formula; case; method; remark; smallest single-jump barrier for the vacancy to move, charge +2 [eV]
O-vacancy defect in a-In-Hf-Zn-O of metal composition In:Hf:Zn = 3:1:2 (atomic); mean over sites; HISS; "a learned potential made the glass; not checked against measurements"; 0.55